Simulation summary

We ran r2SCAN+rVV10 on orthorhombic YNiB2 (Amm2, No. 38) (+0.75% uniaxial strain along [100]) and found that its N(E) within ~0.2 eV of E_F is 0.567 states/eV per atom, its average Fermi velocity is 2.839 10⁵ m/s, its strain-induced change in total energy is 0.443 meV atom⁻¹ and its uniaxial stress (+ tensile, − compressive) is 1.277 GPa.
We ran AM05 on cubic Y3InN (Pm-3m, No. 221) and found that its Hill-averaged Poisson ratio is 0.198, its v_L (polycrystal) is 5.509 km/s, its transverse wave speed c_T in a polycrystalline solid is 3.379 km/s and its elastic-constant Debye temperature T_D is 397.8 K.
When Cs2HgF5 (P4/mmm) is calculated with DFT-PBEsol, the formation enthalpy is -2.01 eV/atom.
When cubic Ti6Ga2O (Fm-3m, No. 225) is calculated with DFT-PBEsol, the isotropic shear modulus μ (Hill approximation) is 58.55 GPa, the aggregate Young's modulus Y (VRH) is 155.2 GPa, the elastic modulus C11 is 185.1 GPa, the elastic modulus C12 is 130.0 GPa, the elastic modulus C44 is 96.48 GPa and the Hill-averaged Poisson ratio is 0.326.
When hexagonal manganese(II) oxide (MnO) (P6_3mc, No. 186) (on the lattice of CdO) is calculated with DFT-PBEsol, the magnetization M is 2.50 μB per atom.
When tetragonal Mg2PtRhCu4 (I4/mmm, No. 139) is calculated with rMS-RPBEl, the mean atomic volume is 13.5 Å^3/atom.
We ran PET-OMat-S (machine-learned potential) on tetragonal PdIn2 (I4/mcm, No. 140) and found that its mean atomic volume is 21.3 Å^3/atom.
We ran PET-OMat-S (machine-learned potential) on tetragonal Nb2RuCo (P4/mmm, No. 123) and found that its elastic modulus C44 is 65.50 GPa, its Hill-averaged Poisson ratio is 0.407, its v_L (polycrystal) is 5.179 km/s, its transverse wave speed c_T in a polycrystalline solid is 2.048 km/s and its elastic-constant Debye temperature T_D is 278.1 K.
When monoclinic Mg4Se3Te (Cm, No. 8) (+0.5% uniaxial strain along [010]) is calculated with DFT (r2SCAN) (remark: without LO-TO splitting), the highest phonon wavenumber at q = 0 (without LO–TO splitting) is 308 cm^-1.
When tetragonal Gd3ZrO (P-4m2, No. 115) is calculated with MACE-MPA-0 (machine-learned potential), the formation enthalpy is -1.13 eV/atom.
We ran DFT-PBEsol on WPtRu (P4/nmm) (remark: doubtful) and found that its bare c-axis plasma frequency ω_p,c is 2.982 eV.
We ran MACE-MPA-0 (machine-learned potential) on trigonal MgCd2As2 (P-3m1, No. 164) and found that its wavenumber of the lowest-lying optical phonon at the Brillouin zone centre (negative if imaginary) is 55.13 cm^-1.
We ran BEEF-vdW on tetragonal Ti4Ga3Hg (I4/mmm, No. 139) and found that its mean atomic volume is 16.7 Å^3/atom.
When orthorhombic Sr3SSe2 (Immm, No. 71) is calculated with vdW-DF-cx, the computed band-gap energy is 2.41 eV.
We ran optB88-vdW on hexagonal PtZn3 (P-6m2, No. 187) (remark: without LO-TO splitting) and found that its highest phonon wavenumber at q = 0 (without LO–TO splitting) is 208 cm^-1.
When monoclinic Re3S3SeTe2 (Cm, No. 8) is calculated with r2SCAN+D3(BJ), the mean atomic volume is 21.0 Å^3/atom.